Computed values

BaCaCu2Si2 (P-3m1) by PBEsol => basal-plane ρλ 9.896 10⁻¹⁶ Ω m², c-axis resistivity–mean free path product 25.91 10⁻¹⁶ Ω m², Poisson's ratio (Hill) 0.301, polycrystalline longitudinal sound velocity 4.685 km/s, polycrystalline transverse sound velocity 2.499 km/s, elastic Debye temperature θD 297.9 K
NiCuCa₂Ge₂ (P-4m2, #115) by PBEsol => basal-plane ρλ 10.56 10⁻¹⁶ Ω m², c-axis resistivity–mean free path product 48.70 10⁻¹⁶ Ω m², Poisson's ratio (Hill) 0.260, polycrystalline longitudinal sound velocity 4.775 km/s, polycrystalline transverse sound velocity 2.718 km/s, elastic Debye temperature θD 337.1 K
AgZn₂BaGe (I4mm, #107) by PBEsol => basal-plane ρλ 14.29 10⁻¹⁶ Ω m², c-axis resistivity–mean free path product 16.76 10⁻¹⁶ Ω m², Poisson's ratio (Hill) 0.294, polycrystalline longitudinal sound velocity 3.804 km/s, polycrystalline transverse sound velocity 2.056 km/s, elastic Debye temperature θD 245.6 K
Pd₂YAs₂ (P-3m1, #164) by PBEsol => basal-plane ρλ 13.16 10⁻¹⁶ Ω m², c-axis resistivity–mean free path product 14.18 10⁻¹⁶ Ω m², Poisson's ratio (Hill) 0.348, polycrystalline longitudinal sound velocity 4.549 km/s, polycrystalline transverse sound velocity 2.197 km/s, elastic Debye temperature θD 275.2 K
Mo (Im-3m), +3% uniaxial strain along [001] by AM05 => basal-plane ρλ 6.017 10⁻¹⁶ Ω m², c-axis resistivity–mean free path product 5.984 10⁻¹⁶ Ω m², strain energy Es 17.83 meV/atom, longitudinal stress in uniaxial tension (+) or compression (−) 11.74 GPa
ordered RuGa₀.₅Al₀.₅ (P4/mmm, #123) by r2SCAN => basal-plane ρλ 6.003 10⁻¹⁶ Ω m², c-axis resistivity–mean free path product 6.111 10⁻¹⁶ Ω m²
LaO2 (I4/mmm) by r2SCAN => basal-plane ρλ 149.8 10⁻¹⁶ Ω m², c-axis resistivity–mean free path product 4.106 10⁻¹⁶ Ω m²
AlTi₂C (R3m, #160) by PBEsol => basal-plane ρλ 13.17 10⁻¹⁶ Ω m², c-axis resistivity–mean free path product 89.15 10⁻¹⁶ Ω m², E − E(P63/mmc) 21.71 meV/atom
Zn₂ScSb (I4/mmm, #139) by PBEsol => basal-plane ρλ 11.01 10⁻¹⁶ Ω m², c-axis resistivity–mean free path product 7.790 10⁻¹⁶ Ω m²
ordered Nb₀.₂Ta₀.₈ (I4/mmm, #139) by PBEsol => basal-plane ρλ 4.239 10⁻¹⁶ Ω m², c-axis resistivity–mean free path product 4.999 10⁻¹⁶ Ω m², Poisson's ratio (Hill) 0.364, polycrystalline longitudinal sound velocity 4.294 km/s, polycrystalline transverse sound velocity 1.983 km/s, elastic Debye temperature θD 255.6 K
PtBaP (P-6m2, #187) by r2SCAN => basal-plane ρλ 12.15 10⁻¹⁶ Ω m², c-axis resistivity–mean free path product 120.0 10⁻¹⁶ Ω m²
IrTa₂ (I4/mmm, #139) by r2SCAN => basal-plane ρλ 6.251 10⁻¹⁶ Ω m², c-axis resistivity–mean free path product 8.627 10⁻¹⁶ Ω m²